DFT results

a near-interface Si dangling bond (three N neighbours) with an extra Br, Si$_3$N$_4$ on polar-face GaN (1.0 Å inside the a-Si$_3$N$_4$ layer, measured from interface 2 with the N-face (000$\bar{1}$) of GaN) was studied in HSE06 (remark: one site in one model; the site was built around H, so may be tight; a lower structure may be missing; the defect moves or rebonds away from this site; not checked against measurements), where its binding energy with respect to atomic Br (positive = exothermic binding), q = +1 → +1 equals 1.24 eV, its binding energy with respect to atomic Br (positive = exothermic binding), q = 0 → 0 equals 2.57 eV, its energy released on binding a free Br atom with the Fermi level in the middle of the GaN band gap equals 1.24 eV and its Br binding energy E$_b$ (free-atom reference, positive if bound, E$_F$ at the GaN CBM) equals 2.57 eV.
a Si dangling bond (backed by three O) with added Br near the interface of SiO2 on the polar faces of 4H-SiC (4.6 Å into the amorphous SiO2 from interface 1, the Si face, (0001), of 4H-SiC against SiO2) was studied in r2SCAN (remark: one site in one model; the site was built around H, so may be tight; a lower structure may be missing; not checked against measurements), where its binding energy with respect to atomic Br (positive = exothermic binding), q = 0 → 0 equals 3.97 eV, its binding energy with respect to free atomic bromine (positive when bound) for E$_F$ at the valence band edge of 4H-SiC equals 2.47 eV, its binding energy with respect to free atomic bromine for a mid-gap Fermi level in 4H-SiC (positive means favourable) equals 3.77 eV and its energy released on binding a free Br atom with the Fermi level at the bottom of the 4H-SiC conduction band equals 3.97 eV.